Simulation summary

Task: estimate the derived from VASP (r2SCAN) and from the RPA on formation and cohesion (on r2SCAN's orbitals) result for NaVN2 [P4/nmm].
Answer: excess of the RPA's formation energy over the functional's 0.21 eV per atom